Simulation summary

LiIrTe2 [R-3m] | PBEsol | volume: 22.6 Å³/atom
Na2LiRhCl6 [R3], uniaxial strain ε = +0.8% along [0001] | r²SCAN+rVV10+SOC | volume: 22.9 Å³/atom
In2Al3As2Sb3 [R3m], (0001) biaxial strain, ε = -4.5% | PBEsol | volume: 26.9 Å³/atom
Si7C [Pmm2], uniaxial strain ε = -1.6% along [100] | vdW-DF2 | volume: 18.1 Å³/atom
Pb2Sn2S3Se [Cm] | N12 | volume: 26.0 Å³/atom
LaLuS2 [R3m] | PET-OMat-S (machine-learned potential) | volume: 22.7 Å³/atom
HfZr3Ta2N6 [C2] | PBEsol | volume: 11.2 Å³/atom
LaAgAu2 [I4/mmm] | PBEsol | volume: 21.6 Å³/atom
Zn2SiGeSb4 [I-4] | rev-vdW-DF2 | volume: 29.2 Å³/atom
ZnInAsTe [R3m] | WC | volume: 28.8 Å³/atom
MgAg2SnSe4 [I-42m] | r²SCAN | volume: 27.4 Å³/atom
Mg3Nb2O8 [R-3m] | r²SCAN | volume: 12.0 Å³/atom
Ca2AgAuP2 [C2/m] | HSE06 | volume: 20.9 Å³/atom
Sr2GeSe3 [P-3m1] | r²SCAN | volume: 28.2 Å³/atom
Cu2InAlSe3S [P1] | PBEsol | volume: 21.8 Å³/atom
Au2CdSiSe4 [I-42m] | PBEsol | volume: 24.8 Å³/atom
AgSn2Bi3 [Cc] | HSE06 | volume: 37.3 Å³/atom
Na2K2SSe [P4mm] | PET-OMat-S (machine-learned potential) | volume: 30.5 Å³/atom
HfS2 (hafnium disulfide) [R-3m] | r²SCAN+rVV10 | volume: 22.9 Å³/atom
Sc2CuAl3 [Cm] | rev-vdW-DF2 | volume: 17.7 Å³/atom
YZnSn2 [P4/nmm], -0.5% biaxial strain in the (001) plane | PBEsol | volume: 22.3 Å³/atom
Mn2AlSi [P4/mmm] | PET-OMat-S (machine-learned potential) | volume: 11.9 Å³/atom
W3VSi4 [Pmmm] | r²SCAN | volume: 13.9 Å³/atom
CsRbSe [F-43m] | LDA | volume: 42.2 Å³/atom